At the r2SCAN-D4//rev-vdW-DF2 level, solid Rh(C10H16)(C5Me5) (C10H16 has SMILES CC1=C(C)C(C)C(C)=C1C) (molecular crystal, space group Pbca, 8 formula units per primitive cell) (remark: the same calculation in rev-vdW-DF2 missed its lab check on differences between like compounds) shows a static energy of sublimation ΔE_sub, phonons and molecular vibrations excluded of 95.6 kJ/mol, an enthalpy of sublimation at 298 K, estimated as the static sublimation energy minus 2RT of 90.6 kJ/mol and a D4 contribution to ΔE_sub (static) of 69.7 kJ/mol. According to ωB97X-D3(BJ), the gas-phase adduct of WOCl3F with HF preceding protonolysis to WOCl2F2 and HCl (singlet) has a S − S(separated reactants) at 298 K and 1 bar of -121.0 J/(mol K) and a Hirshfeld charge of the first reactant fragment of -0.11 e. At the HSE06 on r2SCAN geometries level, a Ga atom (neighbours O at 1.82, 1.84 and 1.85 Å; H at 1.64 Å; nearest metal Zn at 2.89 Å; 1.64 Å from the defect) at an O vacancy holding one H (charge +1; as H on metal; the missing O was bonded to 1 Ga and 3 Zn; nearest metals Ga at 1.7 Å, Zn at 2.0 Å, Zn at 2.3 Å, Zn at 2.4 Å and Zn at 3.4 Å) in Ga-Zn-O in the amorphous phase (Ga:Zn at. ratio 1:5) (remark: such values missed their lab check; a learned potential made the glass) shows a C_Q(⁷¹Ga) of 9.6 MHz and a η_Q of 0.61. At the RPBE//r2SCAN+rVV10 level, the etch step (*Ge)GeHCl2 → *GeCl + GeHCl(g) (GeHCl leaving) on H/Ge(111) at a coverage of one H on every top-layer Ge atom (1.25 nm² cell) (remark: r2SCAN+rVV10 missed its lab check on desorption) shows a reaction energy E_rxn with the separated products as the final state of 0.96 eV and a desorption energy of the gas-phase product of -0.01 eV. At the RPBE//rev-vdW-DF2 level, adsorbed layer of C atoms on Rh(100) (1.16 nm² cell) shows a mean reaction energy per adsorbate for forming the adlayer from CH4(g) and H2(g), at 12.0 nm⁻² of 1.64 eV. At the PBEsol level, NbN [Fm-3m] (in uniaxial strain normal to (111), lateral lattice held) (remark: in r2SCAN the structure is unstable, or nearly so, even before it's strained) shows a true tensile stress at 1.2% strain of 4.98 GPa, a true tensile stress at 3% strain of 12.0 GPa, a true tensile stress at 6% strain of 22.8 GPa, a true tensile stress at 9% strain of 31.8 GPa, a true tensile stress at 12% strain of 39.2 GPa and a true tensile stress at 15% strain of 44.8 GPa. At the r2SCAN level, an O atom (bonded to 3 In and 1 Ga at 2.10 to 2.37 Å) in In-Ga-Zn oxide (amorphous, 2:1:2 metal atomic ratio) (defect-free, quenched sample 7) (remark: such values missed their lab check; a learned potential made the glass) shows a ¹⁷O NMR quadrupolar coupling parameter C_Q of -1.72 MHz and a η_Q of 0.58. According to r2SCAN molecular dynamics, one impact of a neutral 25 eV Ar atom on α-cristobalite SiO2(101) with 4.9 single silanols per nm² (incident along the normal, on a line that passes 0.60 Å from H 0.1 Å above the top and 1.31 Å from O 0.3 Å below the top, slab at 0 K, depths below the host's highest atom, negative above it) (remark: one trajectory, not a mean) has a projectile nearest-neighbour distance after 1.2 fs of 2.98 Å, a projectile nearest-neighbour distance after 7.1 fs of 2.34 Å, a projectile nearest-neighbour distance after 13 fs of 1.76 Å, a projectile nearest-neighbour distance after 19 fs of 1.53 Å, a projectile nearest-neighbour distance after 22 fs of 1.71 Å and a projectile nearest-neighbour distance after 26 fs of 1.94 Å. According to HSE06, an osmium substitutional on aluminum in wurtzite AlN (charge 0, spin 1/2, about Cs symmetry, nucleus: N with 3 Al at 1.85 to 1.88 Å and 1 Os at 2.04 Å, 2.04 Å from the atom with the most spin, mean of 2 alike) has a ¹⁴N principal hyperfine coupling constant (smallest in magnitude) of 1.29 MHz, a ¹⁴N principal hyperfine coupling constant (middle by magnitude) of -1.52 MHz, a largest-magnitude principal component of the nitrogen-14 hyperfine interaction of 12.8 MHz and a core-polarization contribution to the ¹⁴N isotropic hyperfine coupling constant of -2.96 MHz. According to ωB97X-D3(BJ), gaseous NbCl4(OtBu)⁻ (doublet, anion of: (tert-butoxo)tetrachloroniobium) has a zero-point energy of 3.571 eV. At the r2SCAN+rVV10//rev-vdW-DF2 level, the elementary step SiH4* → SiH3* + H* on RuSi(110) (CsCl structure, Ru/Si termination) precovered with 8.2 Cl nm⁻² (0.97 nm² cell) (remark: the same calculation in rev-vdW-DF2 missed its lab check on clean surfaces' barriers; the surface itself rearranges; the layer rearranges into a lower form than its reference; the layer has a lower arrangement that the search missed; the layer rearranges into a higher form than its reference, and a lower one may exist; the search may have missed a lower arrangement of the layer) shows a reverse activation energy relative to the separately adsorbed products of 0.52 eV. At the HSE06 level, interstitial H near the interface of Hf0.5Zr0.5O2/SiO2 on Si(001) (0.6 Å into the amorphous SiO2 from interface 2, the first interface of SiO2 with Hf0.5Zr0.5O2, bonded to 1 O at charge +1, bonded to 1 Hf at charge -1, Fermi level at the VBM of Si, against H2 molecules) (remark: one site in one model; its depth differs with its charge; not checked against measurements) shows a formation energy for a defect charge of -1 of 0.69 eV. At the transition-state theory on HSE06-D3(BJ)//r2SCAN+rVV10 level, the ligand transfer F* + SiCl2(CH3)2 → Cl* + SiFCl(CH3)2, which hands Cl to a top Si atom (originally bonded to 3 N and 1 F) on β-Si3N4(0001) surface terminated with 6.0 F and 6.0 NH per nm² (1.50 nm² cell) (remark: r2SCAN+rVV10 missed its lab check on barriers) shows a log10 of the rate per vacant site in s⁻¹ for barrier crossing from the gas phase, 1 Torr and 150 °C of -21.5, a log10 of the rate per vacant site in s⁻¹ for barrier crossing from the gas phase, 1 Torr and 250 °C of -17.4, a log10 of the rate per vacant site in s⁻¹ for barrier crossing from the gas phase, 1 Torr and 350 °C of -14.6, a log10 of the unimolecular rate constant in s⁻¹ at 150 °C, adsorbed state to transition state of -15.0, a log10 of the unimolecular rate constant in s⁻¹ at 250 °C, adsorbed state to transition state of -10.0 and a log10 of the unimolecular rate constant in s⁻¹ at 350 °C, adsorbed state to transition state of -6.6. According to r2SCAN with a full core hole, an O atom (neighbours Ga at 1.86 Å (which has 4 O), Ga at 1.88 Å (4 O), Zn at 1.95 Å (4 O); 2.94 Å from the defect) at an O vacancy (charge +2; the missing O was bonded to 2 Ga and 1 Zn; nearest metals Ga at 2.3 Å, Ga at 2.5 Å, Ga at 2.6 Å, Zn at 3.1 Å and Ga at 3.4 Å) in amorphous Ga-Zn oxide (Ga:Zn = 2:1) (remark: such values missed their lab check; a learned potential made the glass) has a ΔE_onset (O K-edge XAS, relative to the same atom without the defect) of -0.03 eV and a shift of the intensity-weighted mean energy of the O K-edge absorption vs. the same atom with the defect absent of 0.20 eV. According to transition-state theory on r2SCAN+rVV10, the reaction Si-H + H2S → Si-SH + H2 of one molecule with one Si-H bond in hydrogenated amorphous silicon, with 10% H (modelled as H12Si108) (at one 1.49 Å bond picked for a low transition state, with the attacked Si bonded to 1 H and 3 Si, and the leaving H to 1 Si) (remark: not checked against measurements; a learned potential made the glass; other bonds change too; no tunnelling or back reaction) has a log10 of the frequency factor in s⁻¹ at 25 °C, zero-point term included of 13.7, an intrinsic rate constant at 400 °C with the molecule in place at the bond (log10 of the value in s⁻¹) of 0.1, a log10 of the frequency factor in s⁻¹ at 400 °C, zero-point term included of 13.1, an intrinsic rate constant at 900 °C with the molecule in place at the bond (log10 of the value in s⁻¹) of 5.6 and a log10 of the frequency factor in s⁻¹ at 900 °C, zero-point term included of 13.0. According to HISS, F on O's site in HfZrO4 [Pc] (on the O site with 1 Hf + 2 Zr neighbours at a mean 2.11 Å, net spin 0 μB at charge +1 and 1 μB at charge 0, in a metastable form at charge +1) (remark: this method missed its lab check) has a (0/+) charge transition level above the VBM of 5.91 eV and a (0/+) charge transition level below the CBM of 0.58 eV.